Hf3Zr3Al2C2 in Cm by PET-OMat-S (machine-learned potential) → Voigt–Reuss–Hill shear modulus 81.62 GPa, Hill Young's modulus EH 202.9 GPa, Γ-point frequency of the computational cell's topmost phonon branch 559.7 cm^-1, energy of mixing ΔE_mix (reference states: Zr3AlC and Hf3AlC, both in space group Cmcm) 0.030 meV per atom, VRH Poisson's ratio 0.243, polycrystalline longitudinal elastic wave velocity vl 5.376 km s⁻¹
Sc3InN2 in P63/mmc by PET-OMAD-S (machine-learned potential) → Voigt–Reuss–Hill shear modulus 82.77 GPa, Hill Young's modulus EH 202.1 GPa, elastic stiffness constant C11 246.7 GPa, elastic stiffness constant C12 75.43 GPa, elastic stiffness constant C13 50.58 GPa, elastic stiffness constant C33 242.0 GPa
Sr6Se2TeS3 in Cm by PET-OMAD-S (machine-learned potential) → Voigt–Reuss–Hill shear modulus 28.64 GPa, Hill Young's modulus EH 71.03 GPa, Γ-point frequency of the computational cell's topmost phonon branch 235.0 cm^-1, energy of mixing ΔE_mix (reference states: Sr3SeTe2 and Sr3SeS2, both in space group P-3m1) 18.98 meV per atom, VRH Poisson's ratio 0.240, polycrystalline longitudinal elastic wave velocity vl 4.405 km s⁻¹
Ta2AgPd3Cu2 in I4/mmm by EAM (force field) (remark: doubtful: it relaxed to a cell whose proportions differ from the given one's by over 8%) → Voigt–Reuss–Hill shear modulus 24.21 GPa, Hill Young's modulus EH 68.55 GPa, Γ-point frequency of the computational cell's topmost phonon branch 215.3 cm^-1, energy of mixing ΔE_mix (reference states: TaAg2Cu and TaPd2Cu, both in space group P4/mmm) 10.59 meV per atom, VRH Poisson's ratio 0.415, polycrystalline longitudinal elastic wave velocity vl 3.711 km s⁻¹
Y2Pt4AgAl3 in P-4m2 by MACE-MPA-0 (machine-learned potential) → Voigt–Reuss–Hill shear modulus 24.34 GPa, Hill Young's modulus EH 67.93 GPa, elastic stiffness constant C11 122.0 GPa, elastic stiffness constant C12 98.08 GPa, elastic stiffness constant C13 98.79 GPa, elastic stiffness constant C33 143.9 GPa
Ga3Al2P2Sb3 in R3m by PET-OMat-S (machine-learned potential) → Voigt–Reuss–Hill shear modulus 31.68 GPa, Hill Young's modulus EH 79.54 GPa, elastic stiffness constant C11 100.3 GPa, elastic stiffness constant C12 33.95 GPa, elastic stiffness constant C13 26.35 GPa, elastic stiffness constant C33 114.1 GPa
HfMoN in P4/nmm by MACE-MPA-0 (machine-learned potential) → Voigt–Reuss–Hill shear modulus 129.2 GPa, Hill Young's modulus EH 339.0 GPa, elastic stiffness constant C11 476.9 GPa, elastic stiffness constant C12 192.8 GPa, elastic stiffness constant C13 209.0 GPa, elastic stiffness constant C33 530.2 GPa
Pb3SSeTe in C2/m by GGA-PBEsol → Voigt–Reuss–Hill shear modulus 28.81 GPa, Hill Young's modulus EH 72.72 GPa, VRH Poisson's ratio 0.262, polycrystalline longitudinal elastic wave velocity vl 3.300 km s⁻¹, vt (polycrystal) 1.874 km s⁻¹
MgAg2SiTe4 in I-42m by PET-MAD-S 1.6+D3(BJ) (machine-learned potential) → Voigt–Reuss–Hill shear modulus 13.77 GPa, Hill Young's modulus EH 37.61 GPa, elastic stiffness constant C11 56.45 GPa, elastic stiffness constant C12 41.33 GPa, elastic stiffness constant C13 41.16 GPa, elastic stiffness constant C33 58.20 GPa
Mg2HfTiO6 in R3 by SevenNet-0+D3(BJ) (machine-learned potential) → Voigt–Reuss–Hill shear modulus 76.64 GPa, Hill Young's modulus EH 199.6 GPa, elastic stiffness constant C11 283.9 GPa, elastic stiffness constant C12 129.3 GPa, elastic stiffness constant C13 108.3 GPa, elastic stiffness constant C33 258.4 GPa
Pd2Pt5Au3Ag in Cm by PET-OMat-S (machine-learned potential) → Voigt–Reuss–Hill shear modulus 36.80 GPa, Hill Young's modulus EH 103.2 GPa, Γ-point frequency of the computational cell's topmost phonon branch 172.2 cm^-1, energy of mixing ΔE_mix (reference states: Pd2Au8Ag and Pd2Pt8Ag, both in space group C2/m) 50.14 meV per atom, VRH Poisson's ratio 0.402, polycrystalline longitudinal elastic wave velocity vl 3.589 km s⁻¹
SrSiV2O8 in P-3 by PET-OMAD-S (machine-learned potential) (remark: doubtful: the cell is unstable against strain in DFT) → Voigt–Reuss–Hill shear modulus 38.69 GPa, Hill Young's modulus EH 100.7 GPa, elastic stiffness constant C11 177.8 GPa, elastic stiffness constant C12 88.50 GPa, elastic stiffness constant C13 39.42 GPa, elastic stiffness constant C33 111.5 GPa
Ti3Ir2NiGa3 in P-62m by MACE-MPA-0 (machine-learned potential) → Voigt–Reuss–Hill shear modulus 64.69 GPa, Hill Young's modulus EH 169.1 GPa, elastic stiffness constant C11 241.0 GPa, elastic stiffness constant C12 115.6 GPa, elastic stiffness constant C13 107.3 GPa, elastic stiffness constant C33 186.3 GPa
TaPt2Si3 in Pmc21 by MACE-MPA-0 (machine-learned potential) → Voigt–Reuss–Hill shear modulus 89.40 GPa, Hill Young's modulus EH 232.2 GPa, VRH Poisson's ratio 0.299, polycrystalline longitudinal elastic wave velocity vl 5.134 km s⁻¹, vt (polycrystal) 2.750 km s⁻¹, elastic-constant Debye temperature TD 368.0 K
Pd2Au2Ag3 in C2/m by PET-OMAD-S (machine-learned potential) → Voigt–Reuss–Hill shear modulus 43.83 GPa, Hill Young's modulus EH 119.7 GPa, VRH Poisson's ratio 0.365, polycrystalline longitudinal elastic wave velocity vl 3.867 km s⁻¹, vt (polycrystal) 1.784 km s⁻¹, elastic-constant Debye temperature TD 237.3 K
MgGa2GeN4 in I-42m by PET-OMat-S (machine-learned potential) → Voigt–Reuss–Hill shear modulus 93.95 GPa, Hill Young's modulus EH 234.5 GPa, elastic stiffness constant C11 238.8 GPa, elastic stiffness constant C12 108.5 GPa, elastic stiffness constant C13 121.0 GPa, elastic stiffness constant C33 217.2 GPa